First-principles data

According to PBEsol ΔSCF on r2SCAN+rVV10 geometries, a C atom (in C3H5O; bonded to O and C, and to Si and Ni of the surface) of reacted EtCOOH (split into C3H5O (on Ni and Si) and OH (on Si)) on clean NiSi(010) slab (Miller indices referred to the Pnma cell with b shortest) (at a coverage of 0.89/nm²) (remark: its lab check passed, but had no case like this; the thin slab distorts; the surface is metastable, as it has a lower form; other products may be lower) has a core-level C 1s binding energy (from the Fermi level, calibrated to one measured line) of 284.48 eV.
At the r2SCAN ΔSCF on r2SCAN+rVV10 geometries level, a C atom (in C5H8O2; bonded to O and 2 C, and to C of the surface) of reacted acetylacetone (enol) (turned into C6H11O2 (with CH3 from the slab, on Si)) on CH3-terminated α-cristobalite SiO2(101) (4.9 Si-CH3/nm²) (at a coverage of 0.61/nm²) (remark: its lab check passed, but had no case like this; other products may be lower) shows a core-level C 1s binding energy (from the vacuum level of the adsorbate-free surface, calibrated to one measured line) of 291.65 eV.
At the PBEsol ΔSCF on r2SCAN+rVV10 geometries level, a C atom (bonded to 2 C and O) of intact adsorbed acetylacetone (enol) on bare Si(100) in the p(2×2) buckled-dimer reconstruction (at a coverage of 0.85/nm²) (remark: at best metastable, as a reacted form is lower; less sure, as electrons probably drifted into a level that the hole pulls down) shows a core-level C 1s binding energy (from the vacuum level of the adsorbate-free surface, calibrated to one measured line) of 291.03 eV.
At the RPBE ΔSCF on r2SCAN+rVV10 geometries level, a C atom (bonded to H and 2 C; the lower in binding energy of 2 such; one of 2 alike) of gaseous pyridine (in the isolated-molecule limit) shows a core-level C 1s binding energy (from the vacuum level, calibrated to one measured line) of 290.62 eV and a core-level C 1s binding-energy shift (relative to C bonded to 4 H in gaseous CH4) of -0.22 eV.